First-principles data

## O vacancy near an interface of the HfO2/SiO2/Si(001) stack, 1.1 Å into the amorphous HfO2 from interface 2, the first interface of SiO2 with HfO2, total charge +1, reaction: H in the O vacancy → the vacancy + H on a nearby anion
r2SCAN + harmonic transition-state theory results
remark: one path at one site in one model; only H's modes are counted, with one too many at the saddle; no tunnelling; not checked against measurements
deuterium kinetic isotope effect (k_H/k_D) on the forward rate constant at 125 °C: 0.6
deuterium kinetic isotope effect (k_H/k_D) on the forward rate constant at 400 °C: 0.8

## O3≡Si• dangling bond near the SiO2/Si0.75Ge0.25(001) interface, with the Si0.75Ge0.25 pseudomorphically strained to Si, 3.6 Å into the amorphous SiO2 from interface 2, total charge 0, reaction: Si-Cl + H2O → Si-OH + HCl
r2SCAN + harmonic transition-state theory results
remark: one path at one site in one model; the reactants have a lower arrangement; only H's modes are counted, with one too many at the saddle; no tunnelling; not checked against measurements
deuterium kinetic isotope effect (k_H/k_D) on the forward rate constant at 125 °C: 1.1
deuterium kinetic isotope effect (k_H/k_D) on the forward rate constant at 400 °C: 1.0